Simulation summary

Calculations on splitting of chemisorbed CH3Br into adsorbed CH3 and a bromine adatom on Si-terminated C54-type TiSi2(111) with rev-vdW-DF2 (remark: this method missed its lab check) yield an activation energy (E_a) relative to the adsorbed reactant state of 0.74 eV and an E_TS relative to the gas-phase reactant of 0.34 eV.
With RPBE//rev-vdW-DF2, we obtain for the AlH(CH3)* fragmentation step giving AlH* + CH3* on a θ-CuAl2(001) slab terminated by Al an activation energy (E_a) relative to the adsorbed reactant state of 0.66 eV.
Calculations on the elementary step *PO → *O + *P on Ru(10-15) with RPBE//rev-vdW-DF2 yield an activation energy (E_a) relative to the adsorbed reactant state of 0.61 eV.
With rev-vdW-DF2, we obtain for the reaction Al(N(CH3)2)(CH3)* → Al(N(CH3)2)* + CH3* on Al-terminated γ-TiAl(110) (remark: this method missed its lab check; only an estimate, as no saddle converged) an activation energy (E_a) relative to the adsorbed reactant state of 0.90 eV.
With rev-vdW-DF2, we obtain for the reaction cyclo[C(CH3)(O)CHCHCHCHCH]* → PhMe* + O* on Mo(110) (remark: this method missed its lab check) an activation energy (E_a) relative to the adsorbed reactant state of 0.12 eV.
With RPBE//rev-vdW-DF2, we obtain for dissociation of adsorbed SiClF2 into SiClF* and F* on Si-terminated NiSi2(111) an activation energy (E_a) relative to the adsorbed reactant state of 1.17 eV.
With r2SCAN+rVV10//rev-vdW-DF2, we obtain for dissociation of adsorbed SiHCl into SiCl* and H* on Si-terminated CoSi2(111) (remark: the same calculation in rev-vdW-DF2 missed its lab check) an activation energy (E_a) relative to the adsorbed reactant state of 0.92 eV.
With optB88-vdW//rev-vdW-DF2, we obtain for *CHNH → *HCN + *H on the Al/Ir-terminated IrAl(110) facet (remark: the same calculation in rev-vdW-DF2 missed its lab check) an activation energy (E_a) relative to the adsorbed reactant state of 1.49 eV.
With RPBE//rev-vdW-DF2, we obtain for the reaction Al(N(CH3)2)2(iPr-amd)* → Al(N(CH3)2)2* + iPr-amd* on Al/Ni-terminated NiAl(110) (iPr-amd: N,N'-diisopropylacetamidinate) (remark: the barrier may be too low, as DFT didn't follow the whole path; the reactant is unbound in this method, so this means little) an activation energy (E_a) relative to the adsorbed reactant state of 1.07 eV.
With RPBE//rev-vdW-DF2, we obtain for the Rh(CH2CHCH)(CO)2* → Rh(CO)2* + CH2CHCH* step on Si-terminated RhSi(011), MnP prototype, with b < a < c an activation energy (E_a) relative to the adsorbed reactant state of 0.00 eV.
Calculations on *RhI2 → *RhI + *I on the Al/Rh-terminated RhAl(110) facet with r2SCAN+rVV10//rev-vdW-DF2 (remark: the same calculation in rev-vdW-DF2 missed its lab check) yield an activation energy (E_a) relative to the adsorbed reactant state of 0.58 eV.
With optB88-vdW//rev-vdW-DF2, we obtain for CH3CH(CH2)CH3 transfer from adsorbed Al(CH3CH(CH2)CH3)Br to the Al/Sc-terminated Al3Sc(111) surface leaving adsorbed AlBr (remark: the same calculation in rev-vdW-DF2 missed its lab check) an activation energy (E_a) relative to the adsorbed reactant state of 1.21 eV.